DFT results

gas-phase reaction AsH3 → AsH2 + H by CCSD(T)//PBE0-D3(BJ) → bond-breaking enthalpy at 298 K 309.7 kJ/mol
gas-phase reaction Ni(CO)3(OH2) → Ni(CO)2(OH2) + CO by ωB97M-V//PBE0-D3(BJ) (remark: this method missed its lab check) → bond-breaking enthalpy at 298 K 93.0 kJ/mol, reaction Gibbs energy, ΔrG, at T = 298 K and p = 1 bar 51 kJ/mol, reaction Gibbs energy, ΔrG, at T = 500 K and p = 1 bar 21 kJ/mol, reaction Gibbs energy, ΔrG, at T = 700 K and p = 1 bar -10 kJ/mol
gas-phase reaction HfCl3(NHiPr) → HfCl3 + NHiPr by ωB97M(2)//PBE0-D3(BJ) (remark: not checked against measurements) → bond-breaking enthalpy at 298 K 436.9 kJ/mol
gas-phase reaction NbCl4(NHtBu) → NbCl4 + NHtBu by r²SCAN-D4//PBE0-D3(BJ) (remark: not checked against measurements) → bond-breaking enthalpy at 298 K 256.5 kJ/mol
gas-phase reaction LaCp3(thf) → LaCp3 + THF, thf: tetrahydrofuran by r²SCAN-D4//PBE0-D3(BJ) (remark: not checked against measurements) → bond-breaking enthalpy at 298 K 72.9 kJ/mol
gas-phase reaction SiH(NMe2)3 → SiH(NMe2)2 + NMe2 by r²SCAN-D4//PBE0-D3(BJ) (remark: not checked against measurements) → bond-breaking enthalpy at 298 K 365.3 kJ/mol
the gas-phase reaction InH3(OH2) → InH3 + H2O by ωB97M-V//PBE0-D3(BJ) (remark: this method missed its lab check) → bond-breaking enthalpy at 298 K 44.2 kJ/mol, reaction Gibbs energy, ΔrG, at T = 298 K and p = 1 bar 13 kJ/mol, reaction Gibbs energy, ΔrG, at T = 500 K and p = 1 bar -8 kJ/mol, reaction Gibbs energy, ΔrG, at T = 700 K and p = 1 bar -28 kJ/mol
gas-phase reaction YCl3(C2H4) → YCl3 + C2H4 by CCSD(T)//PBE0-D3(BJ) (remark: not checked against measurements) → bond-breaking enthalpy at 298 K 77.6 kJ/mol
gas-phase reaction YCl2(NEt2) → YCl2 + NEt2 by r²SCAN-D4//PBE0-D3(BJ) (remark: not checked against measurements) → bond-breaking enthalpy at 298 K 349.7 kJ/mol
gas-phase reaction ReCp(CO)2(NMe3) → ReCp(CO)2 + NMe3 by PBE0-D3(BJ) (remark: not checked against measurements) → bond-breaking enthalpy at 298 K 171.3 kJ/mol, molar reaction entropy Δ_rS_m at 298 K and 1 bar 185 J/(mol K)
the gas-phase reaction GeF4(CO) → GeF4 + CO by CCSD(T)//PBE0-D3(BJ) (remark: not checked against measurements; a ligand is only loosely held) → bond-breaking enthalpy at 298 K 4.9 kJ/mol
gas-phase reaction Sn(NMe2)4 → Sn(NMe2)3 + NMe2 by PBE0-D3(BJ) (remark: not checked against measurements) → bond-breaking enthalpy at 298 K 210.8 kJ/mol, molar reaction entropy Δ_rS_m at 298 K and 1 bar 204 J/(mol K)
the gas-phase reaction MgCp2(thf) → MgCp2 + THF, thf: tetrahydrofuran by ωB97M(2)//PBE0-D3(BJ) (remark: not checked against measurements) → bond-breaking enthalpy at 298 K 30.3 kJ/mol
the gas-phase reaction GeCl2(NH2Me) → GeCl2 + MeNH2 by PBE0-D3(BJ) (remark: not checked against measurements) → bond-breaking enthalpy at 298 K 106.2 kJ/mol, molar reaction entropy Δ_rS_m at 298 K and 1 bar 152 J/(mol K)
gas-phase reaction LuH3 → LuH2 + H by r²SCAN-D4//PBE0-D3(BJ) (remark: not checked against measurements) → bond-breaking enthalpy at 298 K 291.4 kJ/mol
gas-phase reaction W(CF3)Cl5 → WCl5 + CF3 by PBE0-D3(BJ) (remark: spin-orbit coupling is treated only roughly) → bond-breaking enthalpy at 298 K 74.3 kJ/mol, molar reaction entropy Δ_rS_m at 298 K and 1 bar 182 J/(mol K)
gas-phase reaction NbF3 → NbF2 + F by PBE0-D3(BJ) (remark: not checked against measurements; a ground state's spin is unsure) → bond-breaking enthalpy at 298 K 541.0 kJ/mol, molar reaction entropy Δ_rS_m at 298 K and 1 bar 119 J/(mol K)
gas-phase reaction SiMe → Si + Me by CCSD(T)//PBE0-D3(BJ) → bond-breaking enthalpy at 298 K 284.2 kJ/mol
gas-phase reaction SbMe2(vinyl) → SbMe2 + vinyl by ωB97M-V//PBE0-D3(BJ) (remark: not checked against measurements) → bond-breaking enthalpy at 298 K 280.9 kJ/mol, reaction Gibbs energy, ΔrG, at T = 298 K and p = 1 bar 229 kJ/mol, reaction Gibbs energy, ΔrG, at T = 500 K and p = 1 bar 194 kJ/mol, reaction Gibbs energy, ΔrG, at T = 700 K and p = 1 bar 158 kJ/mol
gas-phase reaction SiMe3(NH2) → SiMe3 + NH2 by PBE0-D3(BJ) (remark: not checked against measurements) → bond-breaking enthalpy at 298 K 434.2 kJ/mol, molar reaction entropy Δ_rS_m at 298 K and 1 bar 156 J/(mol K)
gas-phase reaction GaH3(PH3) → GaH3 + PH3 by PBE0-D3(BJ) (remark: this method missed its lab check) → bond-breaking enthalpy at 298 K 55.6 kJ/mol, molar reaction entropy Δ_rS_m at 298 K and 1 bar 122 J/(mol K)
gas-phase reaction Ti(NMe2)3(OH) → Ti(NMe2)3 + OH by ωB97M(2)//PBE0-D3(BJ) (remark: not checked against measurements) → bond-breaking enthalpy at 298 K 492.6 kJ/mol
gas-phase reaction Ti(NMe2)3(OPh) → Ti(NMe2)3 + OPh by r²SCAN-D4//PBE0-D3(BJ) (remark: not checked against measurements) → bond-breaking enthalpy at 298 K 384.0 kJ/mol
gas-phase reaction Ga(nacnac)3 → Ga(nacnac)2 + nacnac, nacnac: N,N'-dimethyl-2,4-pentanediiminato by ωB97M-V//PBE0-D3(BJ) (remark: not checked against measurements; the program warned about an electronic state) → bond-breaking enthalpy at 298 K 329.4 kJ/mol, reaction Gibbs energy, ΔrG, at T = 298 K and p = 1 bar 247 kJ/mol, reaction Gibbs energy, ΔrG, at T = 500 K and p = 1 bar 193 kJ/mol, reaction Gibbs energy, ΔrG, at T = 700 K and p = 1 bar 141 kJ/mol
gas-phase reaction BH2(CF3) → BH(CF3) + H by r²SCAN-D4//PBE0-D3(BJ) (remark: not checked against measurements) → bond-breaking enthalpy at 298 K 427.3 kJ/mol
gas-phase reaction PbMe → Pb + Me by PBE0-D3(BJ) (remark: spin-orbit coupling is treated only roughly) → bond-breaking enthalpy at 298 K 142.3 kJ/mol, molar reaction entropy Δ_rS_m at 298 K and 1 bar 98 J/(mol K)
gas-phase reaction WCl5(OSiMe3) → WCl5 + OSiMe3 by CCSD(T)//PBE0-D3(BJ) (remark: not checked against measurements; spin-orbit coupling is treated only roughly) → bond-breaking enthalpy at 298 K 346.4 kJ/mol
gas-phase reaction Ti(NMe2)4(C2H4) → Ti(NMe2)4 + C2H4 by CCSD(T)//PBE0-D3(BJ) (remark: not checked against measurements; a ligand is only loosely held) → bond-breaking enthalpy at 298 K 12.4 kJ/mol
gas-phase reaction Ir(C5Me5)(C2H4)2 → Ir(C5Me5)(C2H4) + C2H4 by ωB97M-V//PBE0-D3(BJ) (remark: not checked against measurements) → bond-breaking enthalpy at 298 K 200.2 kJ/mol, reaction Gibbs energy, ΔrG, at T = 298 K and p = 1 bar 147 kJ/mol, reaction Gibbs energy, ΔrG, at T = 500 K and p = 1 bar 111 kJ/mol, reaction Gibbs energy, ΔrG, at T = 700 K and p = 1 bar 76 kJ/mol
the gas-phase reaction InMe2(SH) → InMe2 + SH by ωB97M-V//PBE0-D3(BJ) (remark: not checked against measurements) → bond-breaking enthalpy at 298 K 336.2 kJ/mol, reaction Gibbs energy, ΔrG, at T = 298 K and p = 1 bar 293 kJ/mol, reaction Gibbs energy, ΔrG, at T = 500 K and p = 1 bar 263 kJ/mol, reaction Gibbs energy, ΔrG, at T = 700 K and p = 1 bar 233 kJ/mol
the gas-phase reaction CuCl → Cu + Cl by r²SCAN-D4//PBE0-D3(BJ) → bond-breaking enthalpy at 298 K 372.9 kJ/mol
gas-phase reaction AlH2(NH2) → AlH2 + NH2 by PBE0-D3(BJ) (remark: not checked against measurements) → bond-breaking enthalpy at 298 K 438.8 kJ/mol, molar reaction entropy Δ_rS_m at 298 K and 1 bar 157 J/(mol K)